Computed values

ZnZrNb2O8 (space group P2) by r2SCAN+rVV10 => ρ 5.64 g cm⁻³, signed distance to the hull of all other phases (positive above) 19 meV per atom, E_coh 6.62 eV per atom
sodium lutetium tetrafluoride (space group Cmc2_1) by r²SCAN => ρ 4.54 g cm⁻³, E_coh 5.31 eV per atom
B2OS2 (space group Cmcm) by r2SCAN+rVV10 => ρ 1.87 g cm⁻³, signed distance to the hull of all other phases (positive above) 113 meV per atom, E_coh 5.39 eV per atom
YbAl2ThO6 (space group Pmn2_1) by r²SCAN => ρ 8.75 g cm⁻³, signed distance to the hull of all other phases (positive above) 42 meV per atom, E_coh 6.74 eV per atom
thallium(I) dihydrogen phosphite (space group P1) by r2SCAN+rVV10 => ρ 4.96 g cm⁻³, E_coh 4.16 eV per atom
MgInPO4 (space group Pna21) by r²SCAN => ρ 3.54 g cm⁻³, signed distance to the hull of all other phases (positive above) 80 meV per atom, E_coh 5.03 eV per atom
Na5AgTe3 (space group Imm2) by GGA-PBEsol => ρ 3.76 g cm⁻³
MgCd(OH)4 (space group P-3m1) by r2SCAN+rVV10 => ρ 3.86 g cm⁻³, signed distance to the hull of all other phases (positive above) 34 meV per atom, E_coh 3.89 eV per atom
AgReO2F4 (space group P-421m) by r2SCAN+rVV10 => ρ 5.73 g cm⁻³, signed distance to the hull of all other phases (positive above) -5 meV per atom, E_coh 4.48 eV per atom
Li3Au (space group Fm-3m) by r2SCAN+rVV10 => ρ 5.99 g cm⁻³, E_coh 2.52 eV per atom, density of states at the Fermi level 0.302 per eV per atom
CaZnSb2 (space group P4/nmm) by r2SCAN+rVV10 => ρ 5.73 g cm⁻³, E_coh 2.99 eV per atom, density of states at the Fermi level 0.134 per eV per atom
BaCd2Sb2 (space group P-3m1) by r²SCAN => ρ 6.14 g cm⁻³, signed distance to the hull of all other phases (positive above) -64 meV per atom, E_coh 2.55 eV per atom
Rb2PdO2 (space group Immm) by GGA-PBEsol => ρ 5.88 g cm⁻³
W9Al2Si (space group P4_2/mmc) by r²SCAN => ρ 15.84 g cm⁻³, signed distance to the hull of all other phases (positive above) 14 meV per atom, E_coh 7.04 eV per atom, density of states at the Fermi level 0.44 per eV per atom
SrPdH3 (space group Pm-3m) by HSE => ρ 5.85 g cm⁻³
scheelite-type rubidium metaperiodate by r²SCAN => ρ 4.02 g cm⁻³, signed distance to the hull of all other phases (positive above) 93 meV per atom, E_coh 2.98 eV per atom [observed: density 3.918 g/cm³ (289 K)]
Hf2CoGa8 (space group P4/mmm) by r²SCAN => ρ 9.15 g cm⁻³, signed distance to the hull of all other phases (positive above) 11 meV per atom, E_coh 4.01 eV per atom, density of states at the Fermi level 0.36 per eV per atom
SrBiO2I (space group Cmcm) by r²SCAN => ρ 6.48 g cm⁻³, signed distance to the hull of all other phases (positive above) -95 meV per atom, E_coh 4.22 eV per atom
Ti2TcB4 (space group Imm2) by r²SCAN => ρ 6.04 g cm⁻³, signed distance to the hull of all other phases (positive above) 44 meV per atom, E_coh 6.67 eV per atom, density of states at the Fermi level 0.31 per eV per atom
alpha-diboron trioxide by r²SCAN => ρ 2.53 g cm⁻³, signed distance to the hull of all other phases (positive above) -1885 meV per atom, E_coh 6.69 eV per atom [observed: density 2.56 g/cm³ (B2O3-I (hexagonal)), cohesive energy 6.4718 eV per atom (hexagonal, 0 K)]
Na2ThF6 (space group Immm) by r²SCAN => ρ 5.05 g cm⁻³, E_coh 5.29 eV per atom
Sr2GeC3H2 (space group R-3m) by r²SCAN => ρ 3.63 g cm⁻³, signed distance to the hull of all other phases (positive above) 51 meV per atom, E_coh 4.75 eV per atom, density of states at the Fermi level 0.21 per eV per atom
monoclinic Li2ZrO3 (space group C2/c) by r2SCAN+rVV10 => ρ 4.24 g cm⁻³, signed distance to the hull of all other phases (positive above) -22 meV per atom, E_coh 5.96 eV per atom [observed: density 4.15 g/cm³]
CsHTe·H2O (space group Cm) by r²SCAN => ρ 3.24 g cm⁻³, E_coh 2.97 eV per atom
NaBiO2 (space group C2/c) by r2SCAN+rVV10 => ρ 7.25 g cm⁻³, signed distance to the hull of all other phases (positive above) -34 meV per atom, E_coh 3.87 eV per atom
Lu3Y2In3 (space group Cmcm) by r²SCAN => ρ 7.83 g cm⁻³, E_coh 4.05 eV per atom, density of states at the Fermi level 0.807 per eV per atom
AlNbN2 (space group P6_3/mmc) by r²SCAN => ρ 6.50 g cm⁻³, E_coh 6.29 eV per atom
LiGa2 (space group P6_3/mmc) by r²SCAN => ρ 4.77 g cm⁻³, signed distance to the hull of all other phases (positive above) 22 meV per atom, E_coh 2.69 eV per atom, density of states at the Fermi level 0.31 per eV per atom
Os2CuBe7Si2 (space group R3m) by r²SCAN => ρ 8.27 g cm⁻³, E_coh 4.91 eV per atom, density of states at the Fermi level 0.241 per eV per atom
Y3Si2C2 (space group Cmmm) by r2SCAN+rVV10 => ρ 4.42 g cm⁻³, signed distance to the hull of all other phases (positive above) 77 meV per atom, E_coh 6.08 eV per atom, density of states at the Fermi level 0.49 per eV per atom
Ba2NiTiO5 (space group P4/mmm) by r2SCAN+rVV10 => ρ 6.37 g cm⁻³, signed distance to the hull of all other phases (positive above) 46 meV per atom, E_coh 6.00 eV per atom
LiZnB3C3 (space group C2/m) by r²SCAN => ρ 3.31 g cm⁻³, signed distance to the hull of all other phases (positive above) 121 meV per atom, E_coh 5.64 eV per atom